According to r²SCAN, In on Zn's site in MgZnO2 (space group Pmc21) (an ordered alloy) (remark: this charge state isn't settled) has a d$_{min}$(In–O), q = 0 of 2.17 Å and an indium displacement from the lattice site in the 0 charge state of 0.02 Å.
According to PBEsol, layered hexagonal (held flat) AlN with Mg on 8.33% of the cation sites and Hf on 8.33% of the cation sites (clamped to the wurtzite phase's (0001) plane at -1% biaxial strain, one quasi-random Al40Mg4Hf4N48 cell) (remark: not checked against measurements) has an energy above the wurtzite film of 361.1 meV per formula unit.
According to PBEsol ΔSCF on r²SCAN geometries, an O atom (bonded to 3 Hf at 2.02 to 2.20 Å; 2.4 Å from the defect's centre; 3.2 Å into the monoclinic HfO2(001) from the electrode's outer plane) at an O vacancy (0.9 Å outside the electrode's outer plane) in a stack of (001)-oriented monoclinic HfO$_{2}$ between two (111)-oriented TiN electrodes (remark: atoms' shifts narrowly missed their lab check; one small model of the interface) has an O 1s core-level shift (CLS) referenced to the same atom in the defect-free cell of 0.11 eV, an initial-state component of the O 1s CLS vs. the same atom in the defect-free cell of 0.24 eV and a final-state contribution to the O 1s core-level shift relative to the same atom without the defect of -0.13 eV.
According to HSE06 ΔSCF on r²SCAN+rVV10 geometries, a C atom (in C7H18NSi, which has no bond to the surface; bonded to 2 H and 2 C; one of 2 alike) of reacted trimethyl(pyrrolidino)silane (turned into C7H18NSi (with H from the slab, with no bond to the surface)) on hydroxylated anatase TiO$_{2}$(001) at a terminal OH coverage of 4.7 nm⁻² (0.78 nm⁻² coverage) (remark: its lab check passed, but had no case like this; the real surface's full reconstruction is left out; other products may be lower) has an E$_{B}$(C 1s) (adsorbate-free surface E$_{vac}$ = 0, calibrated to one experimental line) of 291.01 eV.
At the HSE06 level, O vacancy with 2 added F atoms near the amorphous La$_{2}$O$_{3}$/amorphous HfO$_{2}$ interface (at a depth of 0.5 Å in amorphous HfO$_{2}$ from interface 1) (remark: one site in one model; its depth differs with its charge) shows a spin-only total magnetic moment of the supercell, charge state +2 of 0.00 μB.
According to rev-vdW-DF2//r²SCAN+rVV10, Zr(NEtMe)4 adsorbed on Ge(100)-(2×1), with one OH and one H on each dimer, and every OH on the same side of the row (coverage 0.39 per nm², reacted: ZrC12H33N4 (with H from the surface, on O)) (remark: not checked against measurements; other products may be lower) has a ΔE$_{ads}$, reactive, from the gas phase (exothermic < 0) of -2.39 eV.
According to PBEsol on r²SCAN+rVV10 geometries, the TaN/Al$_{0.86}$B$_{0.14}$N/TaN stack in short circuit ((0001)-oriented wurtzite film, Ta-terminated (111) electrodes) (monodomain ordered-alloy slab of 8 cation planes, minority cations forming zigzag chains, NaCl-structure TaN strained to be commensurate with the slab) (remark: the same calculation in HSE06 missed its lab check; an interface reacted) has an electron Schottky barrier height with polarization pointing away from the interface of 1.81 eV, a φ$_{Bn}$ at the interface where P points from the film into the electrode of 1.90 eV, a hole barrier Φ$_{h}$ at the interface with negative bound polarization charge of 2.61 eV and a Φ$_{p}$ (P pointing toward the interface) of 2.53 eV.
At the r²SCAN on r²SCAN+rVV10 geometries level, a surface Ti atom (bonded to 7 Si, and to O of the adsorbate; 0.1 Å above the adsorbate-free surface's top heavy atom) beside intact adsorbed SiMe3(OMe) on pristine (001) facet of C54-type TiSi$_{2}$ (0.64 nm⁻² coverage) (remark: the thin slab distorts; the surface is metastable, as it has a lower form; at best metastable, as a reacted form is lower; a bond of the surface opens) shows a Bader effective charge of titanium in the ground state of 1.33 e and a final-state Bader charge of Ti, including the core-hole charge of 0.94 e.
At the RPBE//rev-vdW-DF2 level, the reaction N2H4* → 2 NH2* on Ru(10-15) precovered with 1.2 dmpd per nm² (1.69 nm² cell, dmpd: 2,4-dimethylpentadienyl) (remark: the clean surface's cell may differ in width) shows a change in apparent activation energy relative to the clean surface, both measured from the gas phase of 0.51 eV.
At the RPBE+D4 level, Sb substituting for Si at the coincidence interface of Si-terminated CoSi2(111) with two sheets of graphene (one solute atom per 1.10 nm², matched at 3:7 surface cells, rotated by 10.9°, graphene strained by 0.1% and 0.1%) (remark: the same calculation in r2SCAN missed its lab check; an idealized interface, with no sites tried inside the graphene) shows a change in Griffith work of interfacial separation per solute atom (Rice-Wang, negative if embrittling), solute on the CoSi$_{2}$ fracture surface of -0.01 eV.
At the PBE0-D3(BJ)//ωB97X-D3(BJ) level, the gas-phase dissociation Ti(SiMe3)(OMe)3 → Ti(OMe)3 + SiMe3 (remark: not checked against measurements) shows a D_0 of 1.95 eV.
At the LAK on r²SCAN geometries level, an H atom (neighbours Ga at 1.61 Å (which has 3 O), Zn at 1.91 Å (3 O); nearest O at 2.62 and 2.70 Å) at an O vacancy holding one H (charge +1; as H on metal; the missing O was bonded to 2 Ga and 1 Zn; nearest metals Ga at 2.1 Å, Zn at 2.3 Å, Ga at 2.4 Å, Ga at 3.0 Å and Zn at 3.2 Å) in amorphous Ga-Zn-O with Ga:Zn = 1:2 (remark: such values missed their lab check, which had only other elements; a learned potential made the glass; includes a lasting rearrangement of the glass) shows a ²H NMR quadrupolar coupling parameter C_Q of 0.059 MHz and a quadrupolar asymmetry of 0.51.
According to HISS, the F$_\text{i}$–Cl$_\text{C}$ complex in 4H-carborundum (C_h site, net magnetic moment 1 μB when the charge is +1 and 0 μB when it is 0) (remark: such values missed their lab check) has a photoluminescence linewidth at 0 K for recombination of a valence-band hole with the defect in charge state 0 of 0.50 eV.
According to RPBE ΔSCF on r²SCAN+rVV10 geometries, a Ta atom (bonded to 5 F, and to Co and Si of the surface) of intact adsorbed TaF5 on pristine CoSi$_{2}$(111) terminated by a complete Si–Co–Si triple layer (0.91 nm⁻² coverage) (remark: its lab check passed, but had no case like this; partly dissociated, with a bond stretched by over 18%; its calibration, in a metal, may not carry over; less sure for a transition metal in a compound) has a BE(Ta 4f7/2) relative to the Fermi edge with single-line experimental calibration of 25.32 eV.
At the r²SCAN+rVV10 level, a vacuum-separated ZrO$_{2}$ (100) slab containing 6 cation planes and constructed from the non-centrosymmetric orthorhombic structure (space group Pca2_1) (polar c axis, 1×2 surface cell (51 Å²), unpassivated, 1 Ba_Zr + 1 V_O per cell, Ba in the surface cation layer) (remark: not checked against measurements; the doped film is only metastable) shows a mean bond-vector displacement upon doping in cation plane 1 from the face nearest the dopants of 0.69 Å, a mean bond-vector displacement upon doping in cation plane 2 from the face nearest the dopants of 0.25 Å, a mean bond-vector displacement upon doping in cation plane 3 from the face nearest the dopants of 0.07 Å, a mean bond-vector displacement upon doping in cation plane 4 from the face nearest the dopants of 0.03 Å, a mean bond-vector displacement upon doping in cation plane 5 from the face nearest the dopants of 0.02 Å and a mean bond-vector displacement upon doping in cation plane 6 from the face nearest the dopants of 0.01 Å.
At the LAK on r²SCAN geometries level, bulk InP (F-43m) in which 3.12% of the indium sites are occupied by aluminum (impurity density 6.1×10²⁰ cm⁻³) (non-SOC calculation, ordered array of charge-neutral dopants, undoped r2SCAN+rVV10 cell parameters) (remark: not checked against measurements) shows a VBM energy of the doped crystal relative to the pristine VBM, after alignment at the host cores of -0.019 eV, a VBM spectral weight of 98 %, a proportion of the VBM wavefunction residing on Al of 0.3 %, an E$_{C}$(doped) − E$_{C}$(undoped) with the host cores aligned of 0.006 eV, a remaining spectral weight at the bottom of the conduction band of 100 % and an Al-projected weight of the conduction-band edge of 0.9 %.
At the RPBE//rev-vdW-DF2 level, H2O adsorbed on Si-terminated IrSi(011) (axes b < a < c) precovered with 5.1 OH per nm² (supercell area of 1.57 nm²) (remark: the same calculation in rev-vdW-DF2 missed its lab check on clean surfaces) shows an adsorption energy (negative values indicate binding) of -0.19 eV.
According to r²SCAN, an extra Ga atom in amorphous Zn2SiO4 (charge +3, mean over cells' lowest sites) (remark: this method missed its lab check; a learned potential made the glass) has a d$_{NN}$ of Ga of 1.81 Å.
According to PBEsol on rescaled r²SCAN geometries, the W-F pair (W on Mo's site and F off-centre on a vacant Mo site) in Mo (space group Im-3m) (108-site supercell, 2.35 Å apart, on lattice sites 2.73 Å apart, sharing 1 host neighbour, F beside 4 Mo) (remark: the same calculation in r2SCAN missed its lab check on indium's pairs in Cu and Ag; may include binding to the vacancy beside F) has a binding energy E$_{b}$ (positive values indicate an attractive interaction) of -0.138 eV.
At the HSE06 level, Ca on Y's site next to interstitial H in cubic Y2O3 (space group Ia-3) (in its lowest form at each charge) (remark: not checked against measurements) shows a lowest eigenvalue of the elastic dipole tensor in charge state 0 (positive for lattice expansion) of 2.1 eV, a second-largest principal component of the elastic dipole tensor for charge state 0 (positive if the defect expands the lattice) of 3.8 eV and a largest principal value of the elastic dipole tensor in charge state 0 (positive for lattice expansion) of 6.4 eV.
According to PBE0-D3(BJ), the gas-phase reaction Hf(NEtMe)(OMe)3 → Hf(NHMe)(OMe)3 + C2H4 (remark: not checked against measurements) has a ΔS‡ (298 K, 1 bar), one step of -2 J/(mol K).
According to r²SCAN, interstitial Pd diffusion in ditungsten nitride (space group I4$_{1}$/amd) (remark: not checked against measurements; the host's order may not be its lowest; the ideal crystal is unstable in this method; a lower, disordered structure isn't counted) has a barrier to migration parallel to the (001) plane of 2.15 eV, a migration energy for three-dimensional diffusion of 2.29 eV and a highest saddle-point energy along the Pd diffusion path relative to bulk Pd of 7.78 eV.
At the r²SCAN+rVV10 level, the band of the torsion of CH3 bonded to N (mixed with the skeletal bend at N bonded to two C and Si; one mode per cell) at the reacting site after the step Hf-O-H* + SiH(NMe2)3 → Hf-O-SiH(NMe2)2* + HNMe2 (earlier: HfCl4 binds at O-H and loses Cl as HCl, then H2O replaces the grafted group's Cl with OH, releasing HCl (three times)) on alpha-cristobalite SiO$_{2}$ (101) surface carrying 4.9 × 10¹⁴ single silanols/cm² (1.6 nm² surface cell) (remark: such values missed their lab check in r2SCAN+rVV10; the product may have lower forms) shows a wave number (harmonic) of 307 cm⁻¹ and a harmonic wavenumber with deuterium substituted for hydrogen of 262 cm⁻¹.
At the HSE06 level, the point defect Co$_\text{Al}$ in InAl$_{3}$As$_{4}$ (space group P$\bar{4}$3m) (ordered phase of the alloy) (remark: less sure for a partly filled d or f shell; a charge may not be stable; this method missed its lab check) shows a (0/+) donor level above the valence band of 0.01 eV and a (0/+) donor level below the conduction band of 2.14 eV.